{"formula": "amorphous Ga-Zn oxide (Ga:Zn = 5:1)", "case": "Zn atom (bonded to 5 O; 3.53 Å from the defect) at an O vacancy (charge 0; the missing O was bonded to 3 Ga; nearest metals Ga at 1.5 Å, Ga at 1.6 Å, Ga at 2.3 Å, Ga at 3.4 Å and Ga at 3.4 Å)", "xc": "r²SCAN", "remark": "not checked against measurements; a learned potential made the glass; with the core hole its sign may differ", "initial-state Zn 1s binding-energy shift (relative to its element's mean in the defect-free film) [eV]": -0.31, "initial-state Zn 1s binding-energy shift (relative to the same atom without the defect) [eV]": -0.05}
{"formula": "non-crystalline In-Zn oxide of metal composition In:Zn = 1:5", "case": "Zn atom (bonded to 4 O; 3.71 Å from the defect) at interstitial H (charge +1; as a hydroxyl; nearest metals Zn at 2.2 Å, Zn at 2.4 Å, Zn at 2.5 Å, Zn at 2.6 Å and Zn at 3.0 Å)", "xc": "r²SCAN", "remark": "not checked against measurements; a learned potential made the glass; includes a lasting rearrangement of the glass; without the cell's charged background, about 0.2 eV higher per unit of positive charge; with the core hole its sign may differ", "initial-state Zn 1s binding-energy shift (relative to its element's mean in the defect-free film) [eV]": 0.05, "initial-state Zn 1s binding-energy shift (relative to the same atom without the defect) [eV]": 0.03}